DFT results

compound & space group & case & theory & remark & result \\
\hline
pristine CoSi2(111) terminated by a complete Si–Co–Si triple layer & - & surface Co atom (bonded to 6 Si, and to Cl of the adsorbate; 0.6 Å below the adsorbate-free surface's top heavy atom) beside reacted PCl3 (split into P (on Co and Si), 2 × Cl (on Si) and Cl (on Co and Si)), adsorption density 0.91 nm⁻² & r²SCAN on r²SCAN+rVV10 geometries & other products may be lower & Bader charge on Co in the ground state -0.70 e; Co Bader charge (core-hole state, incl. hole charge) -0.47 e \\
CuAu-ordered GaAlAs2 & P-4m2 & Nb on Al's site, an ordered alloy & r²SCAN with HSE06 band edges & - & zero-phonon line energy E_ZPL for capture of an electron by the defect with charge +1 1.27 eV; relaxation energy for electron capture in charge state +1 0.10 eV; emission linewidth at 300 K for electron capture by the +1 charge state 0.17 eV \\
Pd-for-Si substitution at one site 5.1 Å below the Si-terminated C49-TiSi2(021) surface & - & a<c<b cell choice & rev-vdW-DF2 & this method missed its lab check on pure metals; the real surface would probably be partly covered by its own adatoms & ΔE_sub (Pd from Pd(s), Si to Si(s)) 0.07 eV \\
Zr substituting for one Ir atom at a depth of 0.8 Å in Si-terminated IrSi(011) & - & b < a < c setting & r²SCAN+rVV10 on rescaled rev-vdW-DF2 geometries & the same calculation in rev-vdW-DF2 missed its lab check on pure metals; reference state: a whole plane shifted sideways, so it may depend on the slab's size & energy of the impurity at this site relative to the same kind of site 3.5 Å deep (negative means more stable here) -0.11 eV \\